Calculated properties

Sr2AgGa (P4/mmm), (110) surface, 10.8 Å film; DFT-HSE06 (remark: doubtful: it includes the strain energy of another functional's geometry); surface energy 0.4 J/m2